First-principles data

Task: estimate the r2SCAN result for an ordered alloy with Cr substituting for 1 of 8 Ti atoms in titanium(III) nitride (#225) (neutral Ti7CrN8 cell of symmetry Fm-3m, in tension along [100], other stresses relaxed) (remark: the structure may change to another form before the highest stress; the magnetic moment jumps along the path).
Answer: distance between the Cr-N neighbours that the load stretches most (at 7.5% tensile strain) 2.300 Å, distance between the Cr-N neighbours that the load stretches most (at 10% tensile strain) 2.454 Å, distance between the Cr-N neighbours that the load stretches most (at 12.5% tensile strain) 2.541 Å, distance between the Cr-N neighbours that the load stretches most (at 15% tensile strain) 2.621 Å, distance between the Cr-N neighbours that the load stretches most (at 17.5% tensile strain) 2.690 Å and distance between the Cr-N neighbours that the load stretches most (at 20% tensile strain) 2.762 Å